Calculations on a neutral Bi-on-Mn antisite defect in hexagonal BiMn2Te in P-6m2 (32-site supercell) with HSE06 hybrid DFT yield a total spin magnetic moment of the cell of 59.37 Bohr magnetons and a largest on-site spin moment of 4.362 Bohr magnetons.
Calculations on As incorporated on the Te sublattice in tetragonal NaO2Rb5Te in P4/mmm (on 1 of 4 sublattice sites) with PET-OMat-S (machine-learned potential) yield an energy of substitution of 2.64 eV.
Calculations on the (010) surface of ZnSiO3 in Pnc2 (3.6 Å film) with optB88-vdW yield an electron affinity (EA) of 3.83 eV.
With HSE06 hybrid DFT, we obtain for rhombohedral Cd2Mg2Se3Te in R3m a calculated direct band gap of 1.396 eV.
Calculations on As incorporated on the Co sublattice in Heusler Co2GeMn (doped with 12.5% arsenic) with DFT-LDA yield a density of states within about 0.4 eV of the Fermi energy of 0.737 states/eV per atom, a spin polarization near the Fermi level of -20.97 %, a total spin magnetic moment of the cell of 19.6 Bohr magnetons and a largest on-site spin moment of 3.008 Bohr magnetons.
Calculations on La4PbGeI4 in C2/m with r2SCAN+D3(BJ) yield a heat of formation of -1.59 eV atom⁻¹.
With r2SCAN meta-GGA, we obtain for the (100) surface of Ga5P4Sb in I-4 (4.4 Å film) a workfunction of 4.72 eV.
With DFT-LDA, we obtain for tetragonal Ag4Al (110) in I4/m (d_slab = 13.5 Å) a calculated energy band gap of 0.00 eV.
With PET-OMat-S+D3(BJ) (machine-learned potential), we obtain for Mo2Se3Te in C2/m a Voigt–Reuss–Hill shear modulus of 32.09 GPa, a VRH-averaged elastic modulus E of 80.47 GPa and a Voigt-Reuss-Hill Poisson ratio ν_VRH of 0.254.
With PET-MAD-S 1.6 (machine-learned potential), we obtain for tetragonal AsLaZr in P4/nmm a lowest zone-centre optic mode frequency (negative when imaginary) of 77.48 cm⁻¹.
With MS-PBEl, we obtain for cubic LaN2 (110) in Fm-3m (d_slab = 4.1 Å) (remark: doubtful: the cells may differ in a second way, such as a distortion that only some of them made, so their differences needn't come from the stated change) a workfunction of 2.72 eV.
Calculations on the (010) surface of La2AgSi2 in C2/m (8.9 Å film) with r2SCAN meta-GGA yield a workfunction of 3.16 eV.
Calculations on a neutral O vacancy (site 1 of 2) in monoclinic O4PdPtRb2 in Pm (32-site supercell) with DFT (PBEsol) (remark: doubtful: it relaxed to a cell whose proportions differ from the given one's by over 8%) yield a density of states within about 0.4 eV of the Fermi energy of 0.723 states/eV per atom.
With r2SCAN meta-GGA, we obtain for a neutral Cu vacancy in tetragonal As4CuZr2 in P-4m2 (28-site supercell) a density of states within about 0.4 eV of the Fermi energy of 0.235 states/eV per atom.
With r2SCAN meta-GGA, we obtain for Li incorporated on the Nb sublattice in trigonal NbS in P3m1 (on 1 of 18 sublattice sites) an energy of substitution of -1.07 eV.
With PET-MAD-S 1.6 (machine-learned potential), we obtain for rutile F2Mg (101) (d_slab = 12.8 Å) a surface formation energy of 0.91 J m-2.